r2SCAN on HSE06 geometries gives a vacancy–Hf defect pair (V_La–Hf_La) in hexagonal lanthanum oxide (charge -1, spin 1/2, about C1 symmetry, nucleus: La with 7 O at 2.35 to 2.77 Å, 2.5 Å from the atom with the most spin) (remark: this charge is never the stable one; not fully relaxed; the isotropic part lacks core polarization) an isotropic hyperfine constant a_iso of ¹³⁹La of 45.7 MHz and an anisotropic HF constant b of ¹³⁹La (defined by A∥ = a + 2b) of 18.0 MHz.